{"compound": "a-SiO2 surface, F surface density 4.1 nm⁻²", "system": "ligand transfer F* + Hhfac → hfac* + HF, which hands hfac to a top Si atom (originally bonded to 3 O and 1 F), 1.45 nm² cell", "method": "r2SCAN+rVV10", "remark": "one patch of a glass that a learned potential made", "TS Bader partial charge on the reacting Si atom [e]": 3.38, "TS Bader partial charge on the reacting F atom [e]": -0.80, "TS Bader partial charge on the reacting H atom [e]": 0.69}